DFT results

According to DFT-r2SCAN, orthorhombic BaSrH2Se (space group Cmcm) has a volume of 24 Å³/atom.
According to r2SCAN+rVV10, In4GaBr5 (space group I4/m) has an electron mass (in the ab plane) of 0.33 m_e and an electron mass (along c) of 0.94 m_e.
According to DFT-r2SCAN, La5Re2O12 (space group C2/m) has a hole mass (at 3° from a) of 2.7 m_e, a hole mass (along b) of 10 m_e and a hole mass (at 3° from the normal to the ab plane) of 32 m_e.
According to DFT-r2SCAN, monoclinic Ca2Pt6Sb (space group C2/m) has a field gradient Vzz (Ca) of 1.04 ×10²¹ V/m², a field gradient's asymmetry (Ca) of 0.05, a quadrupole coupling size (Ca) of 1.02 MHz, a highest NQR line (Ca) of 0.219 MHz, a field gradient Vzz (Sb) of -11.1 ×10²¹ V/m² and a field gradient's asymmetry (Sb) of 0.28.
At the DFT-r2SCAN level, tetragonal Pd5CdSe (space group P4/mmm) shows a resistivity times mean free path along worst axis of 24.7 ×10⁻¹⁶ Ω m².
At the DFT-r2SCAN level, orthorhombic La2Ru2In (space group Immm) shows a permittivity at 633 nm (ε1) of 1.9 and a permittivity at 633 nm (ε2) of 22.
According to r2SCAN+rVV10, LuBr3 (space group C2/m) has a volume of 33 Å³/atom.
According to DFT-r2SCAN, Ba2AgAu4Sn3 (space group P-4m2) has a unscreened plasma energy of free electrons of 4.15 eV, a least unscreened plasma energy over polarisations of 3.06 eV, a lowest plasmon of 10.59 eV, a plasmonic quality −ε1/ε2 at 633 nm of 0.03, a sunlight absorbed by an opaque piece of 41 % and a daylight through a 10 nm film of 24 %.
At the DFT-r2SCAN level, tetragonal Sc3Au5 (space group P4/mmm) shows a unscreened plasma energy of free electrons of 4.22 eV, a least unscreened plasma energy over polarisations of 3.83 eV, a lowest plasmon of 11.58 eV, a sunlight absorbed by an opaque piece of 50 %, a daylight through a 10 nm film of 26 % and a width of hyperbolic range of 0.00 eV.
According to r2SCAN+U, CoFePaO6 (space group P42nm) has a site moments (Co) of 1.35 μB and a site moments (Fe) of 3.94 μB.
According to DFT-r2SCAN, Sc2Zn3Ge3 (space group Pmmm) has an interband ε2 (0.5 eV) of 113, an interband ε2 (0.75 eV) of 63, an interband ε2 (1 eV) of 41, an interband ε2 (1.25 eV) of 33, an interband ε2 (1.5 eV) of 27 and an interband ε2 (2 eV) of 29.
At the DFT-r2SCAN level, CsAc(SeO4)2 (space group P-3) shows a computed least direct gap with spin-orbit coupling of 4.74 eV.